Si-I, sulfur–selenium complex (S_{Si}–Se_{Si}), charge +2, atom: Si with 1 S at 2.28 Å and 3 Si at 2.33 to 2.37 Å, 2.3 Å from the defect; PBEsol ΔSCF on r²SCAN geometries (remark: such values missed their lab check; one k-point can split like atoms by about 0.3 eV; the frozen core may make Si's shifts 10 to 20% too large; less sure, as charge may have moved towards the hole); Si 2p core-electron binding energy shift (ΔCEBE) relative to the pristine lattice 1.28 eV